We ran DFT-HSE06 on Ti on Al's site next to Zr on Al's site in wurtzite AlN in P63mc (charge -1, spin 1/2, about Cs symmetry, nucleus: Al with 4 N at 1.85 to 1.91 Å, 4.08 Å from the atom with the most spin, mean of 2 alike) (remark: the ground state is unsure) and found that its e²qQ/h of ²⁷Al is -2.66 MHz, its electric field gradient asymmetry parameter is 0.35, its atomic spin population (Voronoi partitioning) is 0.024 electrons, its spin-up minus spin-down s occupation in the atom's PAW sphere is -0.001 electrons, its atomic p spin population ρ_p (PAW sphere) is 0.001 electrons and its d-projected spin magnetization within the atom's PAW sphere is 0.003 electrons.
We ran DD-PBE0 on HSE06 geometries on the point defect Ca_Al in α-Al₂O₃ in R3̄c (charge +1, spin 1, about C1 symmetry, nucleus: Al with 6 O at 1.80 to 2.05 Å, 2.0 Å from the atom with the most spin, mean of 2 alike) and found that its e²qQ/h of ²⁷Al is 5.26 MHz and its atomic spin population (Voronoi partitioning) is -0.008 electrons.